Simulation summary

CH3CNCH3* + O* → CH3NCCH2* + OH* on Ru(10-11) | harmonic transition-state theory on optB88-vdW//rev-vdW-DF2 (remark: the same calculation in rev-vdW-DF2 missed its lab check on barriers) | log10 of the forward reaction rate per site in s⁻¹ at unit coverages and 200 °C: 0.9 | log10 of the forward reaction rate per site in s⁻¹ at unit coverages and 300 °C: 3.0 | log10 of the forward reaction rate per site in s⁻¹ at unit coverages and 400 °C: 4.4 | log10 of the site-normalized backward rate constant in s⁻¹ at unit coverages, 300 °C: 5.9